The (301) face of Rb2Pb2O3 [#199] was studied in r2SCAN+rVV10 (remark: may be polar), where its E_surf equals 0.6 J m-2.
Within r2SCAN, the (102) surface of Nb4NiGa [P4/mcc] (no spin) is found to have an E_surf of 2.6 J m-2.
Within r2SCAN, NpCoPt [#74] is found to have a maximum magnetic moment on an individual atom of 3.85 Bohr magnetons, a saturation magnetization of 0.65 T, an unsigned degree of spin polarisation at E_F of 83 % and an energy gain of the FM state over the most stable alternative spin configuration of -52 meV per magnetic atom.
Within r2SCAN+rVV10, Mn7ZnN2 [#123] is found to have a volume per atom of 12 Å³ per atom.
Within DD-r2SCANH with spin-orbit coupling, CuGa5S8 [F-43m] is found to have a calculated E_g of 1.4 eV. As measured, CuGa5S8 (amorphous) has a band gap of 2.0 eV (film, spray pyrolysis).
BaGaN [#129] was studied in HSE06, where its mass per unit volume equals 5.54 g/cc and its signed distance to the hull of all other phases (positive above) equals 109 meV per atom.
Within r2SCAN, SrAcIn2 [#225] is found to have a mean E_vac for a set of vacancies of 0.88 eV.
Within HSE06, PbZn11Ti24O60 [#44] is found to have a calculated band gap including spin-orbit coupling of 3.75 eV.
Within r2SCAN, Y16CuRu15O48 [P-1] (remark: the magnetic order is undecided) is found to have a maximum magnetic moment on an individual atom of 0.77 Bohr magnetons, a saturation magnetization of 0.22 T, an unsigned degree of spin polarisation at E_F of 100 % and an energy gain of the FM state over the most stable alternative spin configuration of 0.0 meV per magnetic atom.
Sr23MgHf4O32 [Cmmm] was studied in HSE06, where its calculated E_g equals 5.1 eV.
Within r2SCAN+rVV10, the (100) face of Rb2SbBr5 [#107] is found to have an E_surf of 0.2 J m-2.
Within r2SCAN, InAlSe3 [P61] is found to have a total magnetic moment per atom of 0.0 μB/atom.